Calculated properties

Formula; Space group; Case; Method; Remark; Lowest zone-center optical phonon frequency (negative if imaginary) [cm^-1]
Ta2ZrN3; P-62m; in the Ta2NbN3 lattice; PET-OMAD-S (machine-learned potential); -; 181.1
Mg2AuAg; Fm-3m; -; PBE; doubtful; 71.91
NiAs-type molybdenum mononitride; P6_3/mmc; -; MACE-MPA-0 (machine-learned potential); -; 128.3
InYAs2N4; P-4m2; -; PET-OMAD-S (machine-learned potential); -; -425.0
HfNbN2; Cm; -; PET-MAD-S 1.6 (machine-learned potential); -; 98.98
LiAgCuSe2; C2/m; -; SevenNet-0 (machine-learned potential); -; -36.47
hcp metallic lithium; -; (11-20) in-plane biaxial strain of +3.6%, no out-of-plane cell relaxation; PBEsol; -; 105.2
RuAl2; I4/mmm; at 15 GPa; LDA; -; 296.6